Calculated properties

r²SCAN gives a H interstitial in gold (Fm-3m) (ground-state configuration, H adjacent to 4 Au, H2 gas as the H reservoir) a heat of solution without zero-point correction of 0.93 eV and a solution energy E_sol including zero-point energy of 0.92 eV. HSE predicts that a Fe interstitial neighboring Ge at a substitutional site in silicon-I (charge +1, spin 3/2, about Cs symmetry, nucleus: Si with 4 Si at 2.35 to 2.39 Å and 1 Fe at 2.78 Å, 2.78 Å from the atom with the most spin, mean of 2 alike) has a Voronoi spin population of the atom of -0.018 electrons, a s-orbital spin population in the atom's PAW sphere of 0.001 electrons, a p-orbital spin population in the atom's PAW sphere of -0.010 electrons and a d-projected spin magnetization within the atom's PAW sphere of 0.002 electrons. r2SCAN on r2SCAN+rVV10 geometries gives a Br atom (bonded to 3 Mo of the surface) of reacted HBr (split into Br (on Mo) and H (on Mo)) on clean Mo(110) surface (surface coverage 0.89 nm⁻²) (remark: other products may be lower) a ground-state q_Bader(Br) of -0.56 e, a final-state partial charge on Br from Bader analysis, including the charge of the core hole of -0.07 e and a gain in QTAIM electron population of the adsorbate due to the core hole (exaggerates the charge transfer) of 0.52. LAK on r2SCAN geometries gives an O atom (bonded to 2 In and 1 Zn; 1.70 Å from the defect) at interstitial H (charge +1; as a hydroxyl; nearest metals Ga at 2.5 Å, Ga at 2.5 Å, Zn at 2.6 Å, In at 2.9 Å and In at 3.2 Å) in low-density amorphous structure of InGaZnO4 at 4.75 grams per cubic centimetre (remark: such values missed their lab check; a learned potential made the glass; the structure isn't a minimum in HSE06) a ¹⁷O quadrupole coupling constant (C_Q) of -3.07 MHz. PBE0-D3(BJ)//ωB97X-D3(BJ) gives the gas-phase ion-pair dissociation e⁻ + SF3 → SF2⁺ + F⁻ + e⁻ (remark: not checked against measurements) a 0 K thermochemical threshold energy of 9.26 eV. GGA-PBEsol predicts that polar orthorhombic (Pca21) ZrO2 with Ca on 3.12% of the cation sites and compensating vacancies on 1.56% of the O sites (stress-free, one quasi-random Zr31CaO63 cell, uniform polarization reversal with the polar and spacer layers swapping roles) (remark: the same calculation in r2SCAN+rVV10 missed its lab check; real films switch at far lower fields) has a theoretical intrinsic coercivity from the steepest slope of the polarization-reversal path, forward of 7.8 MV/cm and a homogeneous-switching coercive field from the path's steepest slope, backward of 7.1 MV/cm. optB88-vdW//rev-vdW-DF2 predicts that the reaction of adsorbed WCl with adsorbed H to give adsorbed W and adsorbed HCl on the Si-terminated (112) surface of tetragonal WSi2 (remark: this method puts whole depositions too far uphill) has a reaction energy relative to isolated adsorbed species, without coadsorbate interactions of 2.83 eV. ωB97M-V/SMD//B3LYP-D4 gives the second transition state in the aqueous cleavage of the Si-O bond of Si(OSiH3)2(CH3)-OSiH3 (a cluster model of a low-k organosilicate) by acid hydrolysis with H3O⁺ (3 further explicit waters, etchant at 1 mol/L, associative path; at this point: Si-O breaks) a Wiberg bond index of the Si–O bond to the leaving group of 0.23, a partial charge on the central Si from IAO population analysis of 1.80 e and a leaving-oxygen IAO charge of -0.85 e. transition-state theory on optB88-vdW//r2SCAN+rVV10 gives the reaction C6H6N* + NH3 → aniline + NH2* at a full inhibitor layer of aniline (bound by aniline → C6H6N* + ½ H2; 5.4 per nm²) on bare Cu(111) (1.48 nm² cell, gas at 10 Pa) (remark: r2SCAN+rVV10 missed its lab check on layers' densities and losses; the loss may only thin the layer; the reference surface relaxed to a lower form) a log10 of the net rate per site in s⁻¹ at 150 °C, ignoring competing reactions of -5.9, a log10 of the net rate per site in s⁻¹ at 250 °C, ignoring competing reactions of -4.4, a log10 of the net rate per site in s⁻¹ at 350 °C, ignoring competing reactions of -3.4 and a log10 of the net rate per site in s⁻¹ at 450 °C, ignoring competing reactions of -2.7. ωB97M-V//ωB97X-D3(BJ) gives the gas-phase dissociation NiCl2(NCMe)⁻ (in loosely held pieces) → NiCl2⁻ + MeCN (NCMe: acetonitrile) (remark: not checked against measurements) a D(0 K) of 0.46 eV. HSE06 on r2SCAN geometries gives an In atom (neighbours O at 2.04, 2.06, 2.07 and 2.08 Å; nearest metal In at 3.31 Å; 2.78 Å from the defect) at an O vacancy (charge +1; the missing O was bonded to 2 In, 1 Ga and 1 Zn; nearest metals In at 1.9 Å, Zn at 2.2 Å, Ga at 2.3 Å, In at 2.8 Å and Zn at 3.7 Å) in non-crystalline In–Ga–Zn oxide with [In]:[Ga]:[Zn] = 2:1:3 (remark: a learned potential made the glass; this form is never the stable one in HSE06) a s-orbital spin population in the atom's PAW sphere of 0.003 electrons, a p-orbital spin population in the atom's PAW sphere of 0.000 electrons and a local d spin magnetization in the PAW sphere of 0.002 electrons. r2SCAN with HSE06 band edges gives substitutional As on the Ca site in calcium fluoride (Fm-3m) (remark: an unsure finite-size correction; a charge may not be stable; the host's gap may be too narrow) a charge-state transition level (2-/3-) referenced to the VBM of 7.39 eV and a charge-state transition level (2-/3-) under the CBM of 2.06 eV. DD-PBE0 gives self-trapped holes (peroxide, charge state +2) in amorphous In-Zn-O (In:Zn = 1:2) (in the few-Å vicinity of a VBM O atom, initially threefold coordinated by Zn (1.87, 1.90, 1.92 Å)) (remark: a learned potential made the glass; not checked against measurements, and a related check on crystals missed; a single hole may be bound too weakly; one site in one model) an effective two-electron correlation energy (U_eff) of -0.76 eV. optB88-vdW//rev-vdW-DF2 predicts that the cyclic adsorbate cyclo[C(CH2CH3)CH2CH2CH2CH2CH2] on a Ru(10-11) slab (remark: the same calculation in rev-vdW-DF2 missed its lab check) has a formation energy (reference species: CH4(g), H2(g)) of 4.77 eV. GGA-PBEsol predicts that one W atom adsorbed on clean p(2×2)-reconstructed Ge(100) with asymmetric dimers (allowing chemical reaction with the surface) (remark: the same calculation in r2SCAN+rVV10 missed its lab check; it reacts with the surface, and a lower structure may well be missing) has an energy gain on adsorption of an isolated atom, E(slab) + E(free atom) − E(adatom/slab) of 6.54 eV. HSE06 on r2SCAN geometries gives the inclusion of four hexagonally stacked layers on (111) in indium(III) phosphide (F-43m) (both boundaries taken together) an electron potential-energy step across the fault, towards the cation face of 0.076 eV. scalar-relativistic PBE0 gives the isolated neutral Ge–Ag diatomic system (lowest potential curve found, separated-atom asymptote set to zero) (remark: not checked against measurements) an interatomic potential at 1.3 Å of 40.50 eV, an interatomic potential at 1.4 Å of 25.20 eV, an interatomic potential at 1.5 Å of 15.55 eV, an interatomic potential at 1.6 Å of 9.231 eV, an interatomic potential at 1.8 Å of 2.505 eV and an interatomic potential at 2 Å of -0.286 eV. ωB97X-D3(BJ) gives gaseous (SiMe2OMe)2O (name: 1,3-dimethoxytetramethyldisiloxane) an E_ZPE of 6.552 eV. r2SCAN-D4/SMD//B3LYP-D4 gives the neutral aqueous hydrolysis of SiH3-Cl at the Si–Cl bond (pure water, 3 explicit water molecules added, via the associative pathway) (remark: this method missed its lab check; the change with temperature is unreliable) a decadic logarithm of the Eyring–Polanyi rate per bond in s⁻¹ at 80 °C in neat water of 9.0 and a decadic logarithm of the Eyring–Polanyi rate per bond in s⁻¹ at 160 °C in neat water of 8.7. r2SCAN + T-matrix and Boltzmann transport predicts that a H interstitial in c-boron nitride (q = +1, defect density 1×10²⁰ cm⁻³, without phonon-carrier scattering) (remark: this method missed its lab check on dopants that give free carriers; the defect's scattering is probably a little low; rough, as an atom is too loosely held to be harmonic) has a LTC at 300 K with the defect modelled as massless and altering only the interatomic force constants of 466 W/(m·K). r²SCAN gives a Ga atom (bonded to 6 O; 3.16 Å from the defect) at interstitial H (charge +1; as a hydroxyl; nearest metals Ga at 2.4 Å, Zn at 2.6 Å, In at 2.7 Å, Ga at 2.8 Å and In at 2.9 Å) in non-crystalline In–Ga–Zn oxide with [In]:[Ga]:[Zn] = 2:2:1 (remark: such values missed their lab check; a learned potential made the glass) a ⁷¹Ga quadrupolar coupling constant C_Q of -3.1 MHz and a quadrupole asymmetry parameter η of 0.47. HSE06 on r2SCAN geometries predicts that an O atom (bonded to 4 Zn; 3.12 Å from the defect) at interstitial H (charge +1; as a hydroxyl; nearest metals Zn at 2.6 Å, Zn at 2.6 Å, In at 2.6 Å, Zn at 2.8 Å and Zn at 2.8 Å) in non-crystalline In–Ga–Zn oxide with [In]:[Ga]:[Zn] = 5:1:6 (remark: such values missed their lab check; a learned potential made the glass; includes a lasting rearrangement of the glass) has a ¹⁷O quadrupole coupling constant (C_Q) of -3.92 MHz. ωB97M-V//ωB97X-D3(BJ) gives the gas-phase dissociative electron attachment e⁻ + TiCp(NH2) → Ti(NH2) + Cp⁻ (remark: not checked against measurements) a 0 K thermochemical threshold energy of 2.61 eV. r2SCAN+rVV10 on rescaled rev-vdW-DF2 geometries gives Sn substituting for one Mo atom at a depth of 4.1 Å in Si-terminated Mo3Si(110) (remark: the same calculation in rev-vdW-DF2 missed its lab check on pure metals) an E_sub (Sn replacing Mo, solid α-Sn and solid Mo references) of 2.95 eV. r2SCAN-D4//ωB97X-D3(BJ) gives the reactant complex of the gas-phase oxidative addition Rh(acac) + H2O → RhH(acac)(OH) (triplet; acac: acetylacetonate) (remark: not checked against measurements; a ground state's spin is unsure) an enthalpy minus the summed enthalpies of the isolated reactants, all at 298 K of -70.6 kJ/mol. HSE gives Mg on Ga's site next to interstitial F in wurtzite GaN (P63mc) (in its lowest form at each charge) (remark: not checked against measurements) a thermodynamic transition level ε(0/-1) relative to the valence band maximum at a hydrostatic volumetric strain of -1.5% of 1.273 eV, a thermodynamic transition level ε(0/-1) relative to the valence band maximum at a hydrostatic volumetric strain of +1.5% of 1.277 eV, an ε(0/-1) − E_VBM at -2% biaxial (001) strain of 1.319 eV, an ε(0/-1) − E_VBM at +2% biaxial (001) strain of 1.093 eV, a thermodynamic transition level (0/-1) relative to the valence band maximum, uniaxial stress along [100] giving -1% strain, energetically preferred orientation of 1.250 eV and a thermodynamic transition level (0/-1) relative to the valence band maximum, uniaxial stress along [100] giving +1% strain, energetically preferred orientation of 1.224 eV. ωB97M-V/SMD//B3LYP-D4 gives the aqueous cleavage of the Si-O bond of Si(OH)2(O⁻)-OSiH3 (a cluster model of SiO2 in an alkali) by H3PO4 (plus 3 explicit H2O, etchant conc. 1 M, proceeding associatively) (remark: this method missed its lab check; the change with temperature is unreliable) a ΔG‡ at 80 °C (maximum rise in G from the reactants or any prior minimum) of 66.1 kJ/mol, a log10 of the per-bond transition state theory rate in s⁻¹ at 80 °C in 1 M etchant of 3.1, a ΔG‡ at 160 °C (maximum rise in G from the reactants or any prior minimum) of 68.8 kJ/mol and a log10 of the per-bond transition state theory rate in s⁻¹ at 160 °C in 1 M etchant of 4.7. ωB97M-V//ωB97X-D3(BJ) gives the gas-phase dissociative electron attachment e⁻ + AlCl2(NEt2) → AlCl(NEt2) + Cl⁻ (remark: not checked against measurements) a 0 K thermochemical threshold energy of 1.62 eV. r2SCAN+SOC + Boltzmann transport with a constant mean free path gives Ni4YB (P6/mmm) (structure optimized with r2SCAN) (remark: not checked against measurements) an orbital magnetoresistance with the field perpendicular to the current (three-axis average, field × mean free path = 100 T nm) of 2.7 %, an orbital magnetoresistance with the field perpendicular to the current (three-axis average, field × mean free path = 1000 T nm) of 55 %, a longitudinal orbital MR (three-axis average, field × mean free path = 100 T nm) of 1.4 % and a longitudinal orbital MR (three-axis average, field × mean free path = 1000 T nm) of 27 %. RPBE//rev-vdW-DF2 predicts that the fragmentation of adsorbed SiH3CH3 into CH3 and SiH3 adspecies on Si-terminated NiSi2(111) has an apparent activation barrier, referenced to the gas-phase reactant of 1.96 eV. HSE06 at r2SCAN's lattice predicts that an O interstitial neighboring an O interstitial in beta-gallium(III) oxide (C1-symmetric defect at the 3-fold O site, q = +2) has a mean distance from O to 2 O neighbours (for the other of the defect's two O) of 1.392 Å and a mean distance from O to 2 O neighbours (for one of the defect's two O) of 1.390 Å. PBE0-D3(BJ)//ωB97X-D3(BJ) gives the gas-phase dissociative ionization e⁻ + Sb(vinyl)2 → Sb(vinyl)⁺ + C2H3 + 2 e⁻ (remark: not checked against measurements) a 0 K thermochemical threshold energy of 10.55 eV.